First-principles data

Crystal	Symmetry	Theory	Remark	Formation enthalpy [eV/atom]
SrCaCdAsP	Cmc2₁	SevenNet-0+D3(BJ) (machine-learned potential)	-	-1.00
TaTiC	Pmmn	HSE	doubtful: it includes the strain energy of another functional's geometry	-0.69
ordered Sc₀.₆In₀.₂Al₀.₂N	Imm2	PET-OMAD-S (machine-learned potential)	-	-1.42
Rh2Ni2AsP	P4mm	MS-PBEl	doubtful: it includes the strain energy of another functional's geometry	-0.54
PdCuAl₂	Fm3̄m	SevenNet-0 (machine-learned potential)	-	-0.55
BeCdHg2Te4	P-42m	PET-OMAD-S+D3(BJ) (machine-learned potential)	-	-0.14
ordered RbAl₀.₇₅Ga₀.₂₅Si₀.₅Ge₀.₅	Imm2	GGA-PBEsol	-	-0.07
Ga2Al2N3As	Cmm2	GGA-PBEsol	-	-0.58
BeGePAs	I2₁2₁2₁	GGA-PBEsol	-	-0.21
ordered Zn₀.₂Cd₀.₂Hg₀.₆S₀.₂Te₀.₈	Cm	DFT-LDA	-	-0.19
ordered LuTa₀.₅Nb₀.₅Se₄	C2	rev-vdW-DF2	-	-1.07
CuCd₂GaTe₄	I4̄2m	HSE	doubtful: it includes the strain energy of another functional's geometry	-0.49
LiAl₂	Fm3̄m	DFT-LDA	-	0.16
Ba₂ZnAsSb	P2₁/m	DFT-LDA	-	-0.90
Mg₂Hg₅STe₆	R3m	vdW-DF-cx	doubtful: it includes the strain energy of another functional's geometry	-0.30
Ca₃IrC₄	C2/m	MACE-MPA-0 (machine-learned potential)	-	-0.25
Rb₂CP₂	C2/m	optB86b-vdW	-	-0.20
MnCo₄Cd₂In	Pmmm	r²SCAN	doubtful	0.23
Ag₂ScGaSSe₃	P1	r²SCAN-L	-	-0.82
ZrMg2Ga	I4/mmm	DFT-LDA	-	-0.09
B₃N₂Sb	P4̄m2	HSE	-	0.00
Ti₂Pt	I4/mmm	PET-OMat-S (machine-learned potential)	-	-0.70
InGa₂Sb₃	Pmm2	r²SCAN	-	-0.22
PtRhB₂	I4̄m2	GGA-PBEsol	-	-0.03
Zr4NiRu	I422	mBEEF	-	-0.39
CaAu₄Ag₂	I4/mmm	r²SCAN	-	-0.38
Na2CrOCl5	Cm	vdW-DF-cx	doubtful: it includes the strain energy of another functional's geometry	-1.59
Cs4AuI2Cl	P2/m	MACE-MPA-0+D3(BJ) (machine-learned potential)	-	-1.49
CaCu₂O₄	I4₁/a	HSE	doubtful: it includes the strain energy of another functional's geometry	-1.24
CsBiIn₂Br₆	R3	WC	-	-1.13
Ti₄CuInC₂	P6̄m2	MS-B86bl	-	-0.58
NaZnTeH	R3̄m	rev-vdW-DF2	-	-0.44